DFT results

We ran PBEsol on Cr10MnCu (space group C2/m, No. 12) and found that its bulk modulus is 219 GPa.
When Mg5ZnO6 (space group R32) is calculated with PBEsol (remark: without LO-TO splitting), the highest zone-center phonon frequency is 548 cm-1.
We ran HSE06 on LaTaO4 (space group C2/m) (on the lattice of LuTaO4) and found that its calculated band gap is 5.25 eV.
We ran r²SCAN on eta-AuSn4 (space group Ccce) (+1.6% uniaxial strain along [001], other dimensions held) and found that its lowest optical phonon at the zone centre (negative if imaginary) is 30.82 cm⁻¹.